Compound & System & Method & Remark & Result \\
\hline
In-Ga-Zn oxide (amorphous, 1:4:1 metal atomic ratio) & Ga atom (bonded to 5 O; to 4 O without the defect; 3.49 Å from the defect) at an O vacancy (charge +2; the missing O was bonded to 3 Ga; nearest metals Ga at 1.8 Å, Ga at 2.1 Å, Ga at 2.3 Å, In at 2.8 Å and Ga at 3.3 Å) & HSE06 on r2SCAN geometries & such values missed their lab check; a learned potential made the glass; includes a lasting rearrangement of the glass & quadrupole coupling C_Q of ⁷¹Ga 15.6 MHz \\
amorphous In-Ga-Zn oxide (In:Ga:Zn = 2:2:1) & Ga atom (bonded to 5 O; 3.65 Å from the defect) at interstitial H (charge +1; as a hydroxyl; nearest metals Zn at 2.3 Å, Zn at 2.5 Å, In at 2.7 Å, Ga at 2.9 Å and Ga at 3.0 Å) & LAK on r2SCAN geometries & such values missed their lab check; a learned potential made the glass; includes a lasting rearrangement of the glass & quadrupole coupling C_Q of ⁷¹Ga -10.8 MHz \\
In-Ga-Zn oxide (amorphous, 1:3:6 metal atomic ratio) & Ga atom (bonded to 4 O; 3.37 Å from the defect) at interstitial H (charge -1; as a hydroxyl; nearest metals Ga at 2.3 Å, Zn at 2.4 Å, Zn at 2.5 Å, Zn at 2.6 Å and Zn at 2.6 Å) & r2SCAN meta-GGA & such values missed their lab check; a learned potential made the glass; metals trap two of the electrons, and in HSE06 such forms are almost never as stable as charge +1; includes a lasting rearrangement of the glass & quadrupole coupling C_Q of ⁷¹Ga -12.5 MHz; field-gradient asymmetry η 0.85 \\
reduced-density amorphous InGaZnO4 (ρ = 4.75 g cm⁻³) & Ga atom (bonded to 5 O; to 4 O without the defect; 3.59 Å from the defect) at interstitial H (charge -1; as H on metal; nearest metals In at 1.9 Å, In at 1.9 Å, Ga at 3.2 Å, Ga at 3.2 Å and Zn at 3.3 Å) & HSE06 on r2SCAN geometries & such values missed their lab check; a learned potential made the glass; usually not the lowest form at this charge; includes a lasting rearrangement of the glass & quadrupole coupling C_Q of ⁷¹Ga 11.5 MHz \\
In-Ga-Zn oxide (amorphous, 1:1:2 metal atomic ratio) & Ga atom (bonded to 4 O; 2.56 Å from the defect) at interstitial H (charge -1; as a hydroxyl; nearest metals Zn at 2.3 Å, Zn at 2.4 Å, In at 2.5 Å, Ga at 2.6 Å and Ga at 2.8 Å) & LAK on r2SCAN geometries & such values missed their lab check; a learned potential made the glass; it may ionize in a larger cell; metals trap two of the electrons, and in HSE06 such forms are almost never as stable as charge +1 & quadrupole coupling C_Q of ⁷¹Ga 12.4 MHz \\
am-Ga2O3 & Ga atom (bonded to 6 O at 1.82 to 2.32 Å), quenched sample no. 1, free of defects & LAK on r2SCAN geometries & such values missed their lab check; a learned potential made the glass & quadrupole coupling C_Q of ⁷¹Ga -24.8 MHz \\
In-Ga-Zn oxide (amorphous, 1:3:2 metal atomic ratio) & Ga atom (neighbours O at 1.85, 1.95, 2.05 and 2.07 Å; H at 1.55 Å; nearest metal Ga at 3.06 Å; 1.55 Å from the defect) at interstitial H (charge -1; as H on metal; nearest metals Ga at 1.5 Å, Zn at 2.6 Å, Ga at 3.0 Å, Ga at 3.0 Å and Ga at 3.1 Å) & LAK on r2SCAN geometries & such values missed their lab check; a learned potential made the glass; usually not the lowest form at this charge & quadrupole coupling C_Q of ⁷¹Ga -40.1 MHz; field-gradient asymmetry η 0.28 \\
In-Ga-Zn oxide (amorphous, 3:1:2 metal atomic ratio) & Ga atom (bonded to 4 O at 1.82 to 1.89 Å), quenched sample no. 7, free of defects & r2SCAN meta-GGA & such values missed their lab check; a learned potential made the glass & quadrupole coupling C_Q of ⁷¹Ga 8.4 MHz; field-gradient asymmetry η 0.76 \\
In-Ga-Zn oxide (amorphous, 2:1:1 metal atomic ratio) & Ga atom (bonded to 4 O at 1.87 to 1.93 Å), quenched sample no. 3, free of defects & r2SCAN with semicore states & such values missed their lab check; a learned potential made the glass & quadrupole coupling C_Q of ⁷¹Ga 28.9 MHz \\
amorphous In-Ga-Zn oxide (In:Ga:Zn = 3:2:1) & Ga atom (bonded to 6 O; 3.62 Å from the defect) at interstitial H (charge -1; as H on metal; nearest metals In at 1.9 Å, In at 2.0 Å, Ga at 2.8 Å, Ga at 3.0 Å and In at 3.5 Å) & LAK on r2SCAN geometries & such values missed their lab check; a learned potential made the glass; the structure isn't a minimum in HSE06; usually not the lowest form at this charge & quadrupole coupling C_Q of ⁷¹Ga 8.2 MHz \\
In-Ga-Zn oxide (amorphous, 1:2:1 metal atomic ratio) & Ga atom (bonded to 4 O at 1.84 to 1.89 Å), quenched sample no. 3, free of defects & r2SCAN meta-GGA & such values missed their lab check; a learned potential made the glass & quadrupole coupling C_Q of ⁷¹Ga -9.5 MHz; field-gradient asymmetry η 0.66 \\
amorphous Ga-Zn-O with Ga:Zn = 1:5 & Ga atom (bonded to 4 O at 1.80 to 1.86 Å), quenched sample no. 1, free of defects & HSE06 on r2SCAN geometries & such values missed their lab check; a learned potential made the glass & quadrupole coupling C_Q of ⁷¹Ga 18.6 MHz \\
amorphous In-Ga-O with In:Ga = 1:2 & Ga atom (bonded to 5 O at 1.89 to 1.95 Å), quenched sample no. 1, free of defects & LAK on r2SCAN geometries & such values missed their lab check; a learned potential made the glass & quadrupole coupling C_Q of ⁷¹Ga 17.1 MHz \\
amorphous Ga-Zn-O with Ga:Zn = 1:1 & Ga atom (with a share of the trapped electrons; neighbours O at 1.88, 1.90 and 1.94 Å; nearest metal Ga at 2.36 Å; 1.5 Å from the defect) at an O vacancy (charge 0; the missing O was bonded to 3 Ga; nearest metals Ga at 1.5 Å, Ga at 1.7 Å, Ga at 2.7 Å, Zn at 3.1 Å and Zn at 3.2 Å) & HSE06 on r2SCAN geometries & such values missed their lab check; a learned potential made the glass & quadrupole coupling C_Q of ⁷¹Ga -29.4 MHz; field-gradient asymmetry η 0.70 \\
amorphous Ga-Zn-O with Ga:Zn = 5:1 & Ga atom (bonded to 5 O; 3.75 Å from the defect) at an O vacancy (charge 0; the missing O was bonded to 2 Ga and 1 Zn; nearest metals Ga at 1.6 Å, Ga at 1.8 Å, Zn at 2.5 Å, Ga at 3.0 Å and Ga at 3.3 Å) & r2SCAN meta-GGA & such values missed their lab check; a learned potential made the glass & quadrupole coupling C_Q of ⁷¹Ga -16.0 MHz; field-gradient asymmetry η 0.54 \\